DFT results

Pd3Al (I4/mcm) | HSE06 | density of states within about 0.4 eV of the Fermi level: 0.332 states/eV per atom
(001) BaGe6Ir4 surface (I-42m, tetragonal), 13.4 Å thin film | r2SCAN+rVV10+SOC | surface energy: 1.27 J/m²
Cu4Pt5 (I4/mmm, tetragonal) | MEAM (force field) | shear modulus (Hill average): 47.57 GPa | Young's modulus (Hill average): 132.3 GPa | elastic constant C11: 292.5 GPa | elastic constant C12: 157.6 GPa | elastic constant C13: 177.0 GPa | elastic constant C33: 216.3 GPa
Cd5HgSeTe5 (P3m1, trigonal), Ga_Hg, 1 out of 4 | r²SCAN | substitution energy: 0.24 eV
ordered In0.2Ga0.8As0.2Sb0.8 (Cm, monoclinic), V_Ga^{×} (next to 1 As and 3 Sb), 30 atoms per supercell, pure elements as reference | LDA (remark: doubtful: it includes the strain energy of another functional's geometry) | formation energy: 2.45 eV
Ta2Cr (I4/mmm), Ti substituting for Cr, 1 in 9 | SevenNet-0 (machine-learned potential) | substitution energy: 0.42 eV
Al3Ca2Rh (R-3m, rhombohedral), Sr_Ca, 1 out of 8 | PET-OMat-S (machine-learned potential) | substitution energy: 0.54 eV
MgZrNi (P-62m) | r²SCAN | formation energy: -0.19 eV per atom